First-principles data

FeZr₅Sb₃ in P6₃/mcm | PBEsol+DMFT | maximum PM-phase persistent d-shell moment 1.151 Bohr magnetons | largest instantaneous d-shell magnetic moment 2.030 Bohr magnetons
Ti2Co3Al in Cmmm, (100) surface, 4.1 Å film | PBEsol+DMFT | maximum PM-phase persistent d-shell moment 0.282 Bohr magnetons | largest instantaneous d-shell magnetic moment 1.626 Bohr magnetons | quasiparticle mass enhancement 1.387
NiSr₂H₅ in I4mm, neutral strontium vacancy, supercell size: 32 atoms | PBEsol+DMFT | maximum PM-phase persistent d-shell moment 0.124 Bohr magnetons | largest instantaneous d-shell magnetic moment 0.946 Bohr magnetons
Pb2FeTaO6 in I4/m | PBEsol+DMFT (remark: not the ground state) | maximum PM-phase persistent d-shell moment 4.699 Bohr magnetons | largest instantaneous d-shell magnetic moment 4.727 Bohr magnetons
VZr₃HfN₅ in I4mm | PBEsol+DMFT (remark: not the ground state) | maximum PM-phase persistent d-shell moment 2.267 Bohr magnetons | largest instantaneous d-shell magnetic moment 2.588 Bohr magnetons
magnesium manganite in Fddd | PBEsol+DMFT | maximum PM-phase persistent d-shell moment 3.895 Bohr magnetons | largest instantaneous d-shell magnetic moment 3.971 Bohr magnetons
AlPtNb₆ in Pm3̄ | PBEsol+DMFT | maximum PM-phase persistent d-shell moment 0.187 Bohr magnetons | largest instantaneous d-shell magnetic moment 1.744 Bohr magnetons
Ti₅O₂ in C2/c | PBEsol+DMFT | maximum PM-phase persistent d-shell moment 0.124 Bohr magnetons | largest instantaneous d-shell magnetic moment 1.622 Bohr magnetons | quasiparticle mass enhancement 1.235
Co₅B₂P in Fmmm, ruthenium replacing cobalt (4-fold site), site fraction 1/20 | PBEsol+DMFT | maximum PM-phase persistent d-shell moment 0.379 Bohr magnetons | largest instantaneous d-shell magnetic moment 1.493 Bohr magnetons
TiMn2O6 in P-31m, neutral O interstitial, 27-atom cell | PBEsol+DMFT (remark: not the ground state) | maximum PM-phase persistent d-shell moment 2.894 Bohr magnetons | largest instantaneous d-shell magnetic moment 3.104 Bohr magnetons
Fe5Si in P4/mmm | PBEsol+DMFT | maximum PM-phase persistent d-shell moment 2.189 Bohr magnetons | largest instantaneous d-shell magnetic moment 2.546 Bohr magnetons
V₂Te₃ in C2/m, nanosheet, layer number N = 1 | PBEsol+DMFT | maximum PM-phase persistent d-shell moment 0.497 Bohr magnetons | largest instantaneous d-shell magnetic moment 1.977 Bohr magnetons | quasiparticle mass enhancement 1.426
Al₄Mn₄W₃CrMo₄ in P4̄3m | PBEsol+DMFT (remark: not the ground state) | maximum PM-phase persistent d-shell moment 2.264 Bohr magnetons | largest instantaneous d-shell magnetic moment 2.840 Bohr magnetons
AlFe₂Ba₃O₉ in P3̄m1, calcium replacing barium (site 2 of 2), site fraction 1/9 | PBEsol+DMFT | maximum PM-phase persistent d-shell moment 4.485 Bohr magnetons | largest instantaneous d-shell magnetic moment 4.538 Bohr magnetons
NbSnS2Se2 in P-3m1, V substituting for Sn, 1 in 4 | PBEsol+DMFT | maximum PM-phase persistent d-shell moment 1.992 Bohr magnetons | largest instantaneous d-shell magnetic moment 2.373 Bohr magnetons
TlFe₂S₂ in I4/mmm | PBEsol+DMFT | maximum PM-phase persistent d-shell moment 0.188 Bohr magnetons | largest instantaneous d-shell magnetic moment 1.793 Bohr magnetons | quasiparticle mass enhancement 1.325